Simulation summary

Task: estimate the PET-OMat-S (machine-learned potential) result for VCo3Pd2 (C2/m) (remark: without LO-TO splitting).
Answer: maximum zone-center phonon frequency (no LO-TO splitting) 242 1/cm

Task: estimate the PET-MAD-S 1.6+D3(BJ) (machine-learned potential) result for Sr2MgBr6 (C2/m) (remark: without LO-TO splitting).
Answer: maximum zone-center phonon frequency (no LO-TO splitting) 336 1/cm

Task: estimate the DFT (PBEsol) result for TiRhAuSn (F-43m) (remark: without LO-TO splitting).
Answer: maximum zone-center phonon frequency (no LO-TO splitting) 172 1/cm

Q: What does PET-OMat-S (machine-learned potential) give for Ti3SbTe6 (R-3) (remark: without LO-TO splitting)?
A: The maximum zone-center phonon frequency (no LO-TO splitting) is 255 1/cm.

Task: estimate the DFT (r2SCAN) result for Sc5PdGa4 (P4/mmm) (remark: without LO-TO splitting).
Answer: maximum zone-center phonon frequency (no LO-TO splitting) 260 1/cm

Task: estimate the MACE-MPA-0 (machine-learned potential) result for Mn3Co3Pt2Ni2 (P4mm) (remark: without LO-TO splitting).
Answer: maximum zone-center phonon frequency (no LO-TO splitting) 238 1/cm

Task: estimate the MACE-MPA-0 (machine-learned potential) result for TlPrCdSe3 (Cmcm) (remark: without LO-TO splitting).
Answer: maximum zone-center phonon frequency (no LO-TO splitting) 187 1/cm

Q: What does PET-OMat-S (machine-learned potential) give for Nb2RuAg3 (P63/mmc) (remark: without LO-TO splitting)?
A: The maximum zone-center phonon frequency (no LO-TO splitting) is 341 1/cm.